Simulation summary

With r²SCAN, we obtain for B on C's site in 3C-SiC (F-43m) (in its lowest form at each charge) (remark: not checked against measurements) a principal value of the isotropic elastic dipole tensor, P, for q = -1 and EF = E_VBM (positive = expansive) of 7.5 eV. With HSE06 on r2SCAN+rVV10 geometries, we obtain for orthorhombic antipolar HfO2 (space group No. 61, Pbca) containing aluminum on 6.25% of its cation sites and charge-balancing oxygen vacancies on 1.56% of its O sites (-2% biaxial strain relative to the polar phase's (111) plane, lowest-energy orientation for this phase, one Hf30Al2O63 SQS cell) (remark: not checked against measurements) a calculated band-gap energy (counting any defect levels) of 5.19 eV. With DD-RSH-CAM, we obtain for Sr on Ti's site in anatase TiO2 (I41/amd) a closest strontium–oxygen distance, charge state 0 of 2.23 Å, a Sr displacement from the ideal lattice site, charge state 0 of 0.50 Å, a closest strontium–oxygen distance, charge state -2 of 2.23 Å and a Sr displacement from the ideal lattice site, charge state -2 of 0.00 Å. Calculations on an O atom (in C10H14CuO4; bonded to C, and to 2 Mo of the surface; O-C 1.45 Å, O-surface Mo 2.10 to 2.18 Å) of the adsorbed product of the step Cu(acac)2 → Cu(acac)* + acac* on adsorbate-free Mo(110) (adsorbate coverage of 0.89 per nm²) with r2SCAN ΔSCF on r2SCAN+rVV10 geometries (remark: its lab check passed, but had no case like this; the product may have lower forms) yield an O 1s binding energy (referenced to the Fermi level, calibrated to one measured line) of 531.07 eV. With r²SCAN, we obtain for an O atom (bonded to 3 In and 1 Ga; 3.89 Å from the defect) at interstitial H (charge -1; as a hydroxyl; nearest metals Zn at 2.3 Å, In at 2.5 Å, In at 2.6 Å, In at 2.6 Å and In at 2.8 Å) in a-InGaZnO (In:Ga:Zn = 4:1:1) (remark: such values missed their lab check; a learned potential made the glass; it may ionize in a larger cell; metals trap two of the electrons, and in HSE06 such forms are almost never as stable as charge +1) a C_Q(¹⁷O) of 2.93 MHz and an asymmetry ηQ of the quadrupole coupling tensor of 0.27. Calculations on the iodine–cesium neutral-atom pair in isolation (lowest state found, referenced to the free atoms) with scalar-relativistic PBE0 (remark: not checked against measurements) yield an interatomic potential at 1.4 Å of 85.57 eV, an interatomic potential at 1.5 Å of 61.77 eV, an interatomic potential at 1.6 Å of 44.82 eV, an interatomic potential at 1.8 Å of 23.50 eV, an interatomic potential at 2 Å of 11.39 eV and an interatomic potential at 2.2 Å of 4.383 eV. Calculations on a Ga atom (neighbours O at 1.81, 1.90, 1.92 and 2.03 Å; nearest metal Ga at 2.84 Å; 2.18 Å from the defect) at an O vacancy holding one H (charge 0; as H on metal; the missing O was bonded to 2 Ga; nearest metals Ga at 1.2 Å, Ga at 2.2 Å, Ga at 3.2 Å, Ga at 3.5 Å and Ga at 3.5 Å) in amorphous Ga2O3 (a-Ga2O3) with LAK on r2SCAN geometries (remark: not checked against measurements; a learned potential made the glass; the isotropic part lacks core polarization; this form is never the stable one in HSE06) yield a ⁶⁹Ga isotropic hyperfine coupling constant of 183 MHz, a smallest-magnitude ⁶⁹Ga A-tensor principal value of 167 MHz, a ⁶⁹Ga hyperfine principal value (intermediate in magnitude) of 170 MHz and a ⁶⁹Ga hyperfine coupling Azz (largest-magnitude principal value) of 211 MHz. Calculations on the gas-phase reaction Hf(CH3)2Cp2 + Si(OH)(OSiH3)3 → Hf(CH3)Cp2(OH) + Si(CH3)(OSiH3)3 (second reactant: a molecular model of a lone silanol; surface modeled: silica) with transition-state theory with Eckart tunneling on ωB97M-V//ωB97X-D3(BJ) (remark: not checked against measurements) yield a log10 per-collision reaction probability (HPL, 100 °C) of -17.3, a log10 per-collision reaction probability (HPL, 200 °C) of -15.7, a log10 per-collision reaction probability (HPL, 300 °C) of -14.7 and a log10 per-collision reaction probability (HPL, 400 °C) of -13.9.